Calculated properties

CdZn₄Se₅ (R3m, #160) (-1% biaxial strain in the (0001) plane) was studied in PBEsol, where its ε⊥ (normal to the (0001) plane) equals 0.713 %.

Ru₄GeSi₃ (R3, #146) (+0.5% biaxial strain in the (0001) plane) was studied in PBEsol, where its ε⊥ (normal to the (0001) plane) equals -0.328 %.

In2Ga2AlAs5 (R3m) (+1% biaxial strain in the (0001) plane) was studied in PBEsol, where its ε⊥ (normal to the (0001) plane) equals -0.547 %.

BiSbSe₃ (R3m, #160) (+1% biaxial strain in the (0001) plane) was studied in PBE+D3(BJ), where its ε⊥ (normal to the (0001) plane) equals -1.077 %.

Within PBE+D3(BJ), WMoS₂Se₂ (P-6m2, #187) (-1.5% biaxial strain in the (0001) plane) is found to have an ε⊥ (normal to the (0001) plane) of 0.540 %.

Co4GeSi3 (R3) (-1.5% biaxial strain in the (0001) plane) was studied in r²SCAN, where its ε⊥ (normal to the (0001) plane) equals 1.216 %.

Within PBE+D3(BJ), gamma-GaSe (-2% biaxial strain in the (0001) plane) is found to have an ε⊥ (normal to the (0001) plane) of 1.275 %.

Na₃SbSeS₃ (R3m, #160) (-2.25% biaxial strain in the (0001) plane) was studied in r²SCAN (remark: doubtful), where its ε⊥ (normal to the (0001) plane) equals 1.917 %.